DFT results

When (CH3)3CN-precovered Mo(321) (3.0 (CH3)3CN per nm²) with adsorbed SiH4 (1.67 nm² surface supercell) is calculated with rev-vdW-DF2 (remark: the layer rearranges into a higher form than its reference, and a lower one may exist; an adsorbed state may be short-lived; it may split as it lands; the layer has a lower arrangement that the search missed; the search may have missed a lower arrangement of the layer), the shortest Si-Mo distance (adsorbate Si, surface Mo) is 2.48 Å, the shortest H-Mo distance (adsorbate H, surface Mo) is 1.81 Å and the longest Si-H bond length in the adsorbate is 1.83 Å.